Computed values

At the PBE level, the (010) surface plane of orthorhombic VGeSn (#43) (4.5 Å thick film) shows a vacuum work function of 4.3 eV. At the PBEsol level, the (101) surface plane of ThCr2Si2-type LaCo₂P₂ (#139) (10.6 Å thick film) shows a vacuum work function of 4.5 eV. At the PBE level, the (001) surface plane of orthorhombic WMo₂Si₆ (#21) (6.6 Å thick film) shows a vacuum work function of 4.2 eV. At the PBE level, a slab cut parallel to the (001) plane of MoSi₂ (molybdenum disilicide) (approximately 8 Å thick, with Al on the outermost Si sites) shows a vacuum work function of 3.4 eV.